PBEsol on HSE06 geometries run on beta-Ga2O3 (C2/m), S on O's site, charge +3, spin 1/2, on the O site with 3 Ga at a mean 1.91 Å, about C1 symmetry, nucleus: S with 1 O at 1.58 Å and 2 Ga at 2.36 to 2.51 Å, part of the defect and with the most spin (remark: this charge is never the stable one; the isotropic part lacks core polarization) finished: isotropic ³³S hyperfine coupling a = 21.2 MHz, axial ³³S hyperfine coupling b (A∥ = a + 2b) = 56.9 MHz